Simulation summary

crystal, space group, functional, remark, formation energy from the elements [eV/atom], measured
ordered Cd0.5Hg0.5InF5, "P-1, No. 2", LDA, doubtful: it includes the strain energy of another functional's geometry, -2.2, -
stannous sulfide, "P3m1, No. 156", LDA, doubtful: it relaxed to a cell whose proportions differ from the given one's by over 8%, -0.4, SnS (Pnma): formation enthalpy = -100 kJ/mol (298 K)
HfNi2As2, "P-3m1, No. 164", r2SCAN+rVV10, -, -0.6, -
ZrPb2S3Se3, "P3m1, No. 156", rVV10, -, -0.6, -
Rb4BiAsSb4, Fmm2, r²SCAN, -, -0.5, -
ordered Cd0.5Hg0.5Te, "Pmn2_1, No. 31", PET-MAD-S 1.6 (machine-learned potential), -, -0.3, -
MgZn5S2Te4, "P3m1, No. 156", GGA-PBEsol, -, -0.5, -
Cd2HgO3, "R-3m, No. 166", mBEEF, doubtful: it includes the strain energy of another functional's geometry, -0.9, -
MgLa2FeSe6, "R-3, No. 148", HSE, doubtful, -1.3, -
BaIn2, "P6_3/mmc, No. 194", r2SCAN+SOC, -, -0.6, -
Sr3PtO4, "I4/mmm, No. 139", WC, doubtful: it includes the strain energy of another functional's geometry, -2.2, -
Pb5CdSe3Te3, "P3m1, No. 156", GGA-PBEsol, -, -0.4, -
CsAcF4, "P4/mmm, No. 123", GGA-PBEsol, -, -3.7, -
Sc2NiIn, P4/mmm, MACE-MPA-0 (machine-learned potential), -, -0.5, -
Sc3Ni2Zn, "P4/mmm, No. 123", AM05, -, -0.4, -
NbV3S10, Pm, rVV10, -, -0.7, -
Cs2SrPb2Se4, "C2/m, No. 12", vdW-DF-cx, doubtful: it includes the strain energy of another functional's geometry, -1.1, -
ZnGa2SnN4, "I-4, No. 82", HSE, -, -0.3, -
Ca3PIBr2, P4/mmm, SevenNet-0 (machine-learned potential), -, -1.7, -
Zr3NiAgCuAl3, "P-6, No. 174", HSE, doubtful: it includes the strain energy of another functional's geometry, -0.5, -
ordered Cd0.5Zn0.5GeSb2, "I-4, No. 82", HSE, -, 0.0, -
Sc2IrSn, "P4/mmm, No. 123", HSE, doubtful: it includes the strain energy of another functional's geometry, -0.9, -
Sr2MgTeO6, "C2/m, No. 12", GGA-PBEsol, -, -2.4, -
MgSiPBi, "I2_12_12_1, No. 24", AM05, -, 0.0, -
CoCuAl, "I4mm, No. 107", GGA-PBEsol, -, -0.2, -
ordered Pt5Sn0.5Ge0.5, "P-1, No. 2", optB88-vdW, -, -0.1, -
FrAgCu2Se2, "C2/m, No. 12", r2SCAN+D3(BJ)-ATM, -, -0.5, -
HfTi2N2, Immm, LDA, -, -1.9, -
Sc2Zr2Ag, "I4/mmm, No. 139", HSE, -, -0.1, -
GaAlS3, "Cc, No. 9", LDA, doubtful: it includes the strain energy of another functional's geometry, -1.0, -
Ca2Pd3Ga, R-3m, MACE-MPA-0 (machine-learned potential), -, -0.8, -
NaPt2Se3, "R-3m, No. 166", SCAN, doubtful: it includes the strain energy of another functional's geometry, -0.7, -